Computed values

compound, symmetry, theory, result
Mg7Cd2O9, Immm, r²SCAN, shear modulus 99 GPa; Young's modulus 246 GPa
LiSrCaAlO₄, P2₁, r2SCAN+rVV10, volume 12.9 Å³ per atom